Computed values

| Compound | Space group | Theory | Result |
|---|---|---|---|
| BaCaZnIn | F-43m | DFT-r2SCAN | density of states at the Fermi energy 0.77 per eV per atom |
| Tl2SrSe2 | R-3m | r2SCAN+rVV10 | NN Tl–Se separation 3.04 Å; NN Sr–Se separation 3.11 Å |